Computed values

Q: What does r2SCAN+rVV10 give for an F atom (bonded to 2 Hf of the surface; F-surface Hf 2.11 to 2.12 Å) of reacted hexafluorobutadiene (split into C4F4 (on Hf and O) and 2 × F (on Hf)) on pristine monoclinic HfO2(001) (adsorbate coverage of 0.95 per nm²) (remark: the surface is metastable, as it has a lower form; other products may be lower)?
A: The vertical position with respect to the top non-H surface atom prior to adsorption is 0.1 Å.